amorphous SiO2 with 4.1×10¹⁴ F atoms/cm², etch step (*O)2SiF2 + Cl(g) → (*O)SiClF2 + *O• (Cl• breaking the Si-O back bond, from the Si side), starting geometry around one Si atom: Si-F bonds of 1.56 and 1.58 Å, Si-O bonds of 1.60 and 1.61 Å, in a cell of 1.45 nm²; transition-state theory on HSE06-D3(BJ)//r2SCAN+rVV10 (remark: this method missed its lab check on barriers; a lower path may exist; one patch of a glass that a learned potential made; one site of one small amorphous model; semilocal DFT tends to lower or remove radicals' barriers; the surface is metastable, as it has a lower form); log10 of the rate constant (s⁻¹) from the adsorbed state at 25 °C: -18.0; log10 of the rate constant (s⁻¹) from the adsorbed state at 250 °C: -5.0